Computed values

ferroselite (iron diselenide), +2% biaxial strain in the (010) plane | SevenNet-l3i5 (machine-learned potential) | lowest ω_opt(Γ) (< 0 if imaginary): 122.5 cm-1
lithium iron(III) oxide in R3m | MACE-MPA-0 (machine-learned potential) (remark: not the ground state) | lowest ω_opt(Γ) (< 0 if imaginary): 144.4 cm-1
Cl8SbTa in P2 | PBE+D3(BJ) | lowest ω_opt(Γ) (< 0 if imaginary): 18.07 cm-1
HfO5W in Amm2 | PET-OMat-S (machine-learned potential) | lowest ω_opt(Γ) (< 0 if imaginary): -26.00 cm-1
Al3N6Sc2Y in C2/m, +1% biaxial strain in the (001) plane | GGA-PBEsol | lowest ω_opt(Γ) (< 0 if imaginary): -140.7 cm-1 | one-third of the trace of the high-frequency dielectric tensor: 8.081 | directionally averaged long-wavelength refractive index: 2.843
CsKH6GeO6 in R3 | SevenNet-0 (machine-learned potential) | lowest ω_opt(Γ) (< 0 if imaginary): 69.83 cm-1
boron nitride in Fmm2, -2.4% uniaxial strain along [100] | rev-vdW-DF2 | lowest ω_opt(Γ) (< 0 if imaginary): 740.2 cm-1
AsIn2P in P-4m2, +3% biaxial strain in the (001) plane, other dimensions held | PET-OMAD-S (machine-learned potential) | lowest ω_opt(Γ) (< 0 if imaginary): 61.70 cm-1
As4OSe4Te in Cm | MACE-MPA-0+D3(BJ) (machine-learned potential) | lowest ω_opt(Γ) (< 0 if imaginary): -135.4 cm-1
molybdenum disulfide, atomically thin sheet | r²SCAN | lowest ω_opt(Γ) (< 0 if imaginary): 280.8 cm-1
FeLiP in P4/nmm, +3% uniaxial strain along [001], other dimensions held | PET-MAD-S 1.6 (machine-learned potential) | lowest ω_opt(Γ) (< 0 if imaginary): 238.0 cm-1
As2In3N in I-4m2 | GGA-PBE | lowest ω_opt(Γ) (< 0 if imaginary): 40.14 cm-1
antimony telluride, atomically thin sheet, -0.8% uniaxial strain along a shortest lattice vector | GGA-PBE | lowest ω_opt(Γ) (< 0 if imaginary): 44.48 cm-1
PbSi7C8 in P3m1 | GGA-PBEsol | lowest ω_opt(Γ) (< 0 if imaginary): 60.57 cm-1
2H-GeSi, +2.4% uniaxial strain along [11-20] | GFN1-xTB (tight binding) | lowest ω_opt(Γ) (< 0 if imaginary): 62.56 cm-1
N4Ru3W in P-3m1 | PET-MAD-S 1.6 (machine-learned potential) | lowest ω_opt(Γ) (< 0 if imaginary): -85.38 cm-1
alpha-germanium telluride in R3m, +0.5% uniaxial strain along [11-20] | PET-MAD-S 1.6 (machine-learned potential) | lowest ω_opt(Γ) (< 0 if imaginary): 109.0 cm-1
ε-iron monosilicide in P213, at 8 GPa | GGA-PBE | lowest ω_opt(Γ) (< 0 if imaginary): 216.1 cm-1
KMgYN2 in P-4m2 | MACE-MPA-0 (machine-learned potential) | lowest ω_opt(Γ) (< 0 if imaginary): 39.47 cm-1
MgO2Zn in P3m1, +2% biaxial strain in the (0001) plane | GGA-PBE | lowest ω_opt(Γ) (< 0 if imaginary): 136.8 cm-1 | one-third of the trace of the high-frequency dielectric tensor: 3.825
SnPb3Te4 in R3m | PET-OMat-S (machine-learned potential) | lowest ω_opt(Γ) (< 0 if imaginary): 22.66 cm-1
Al4As3Sb in R3m, at 4 GPa | GFN1-xTB (tight binding) | lowest ω_opt(Γ) (< 0 if imaginary): -40.94 cm-1
AgMg4As3 in P-6m2 | PET-OMAD-S (machine-learned potential) | lowest ω_opt(Γ) (< 0 if imaginary): -114.7 cm-1
O2SnZn in P3m1 | r²SCAN | lowest ω_opt(Γ) (< 0 if imaginary): 57.85 cm-1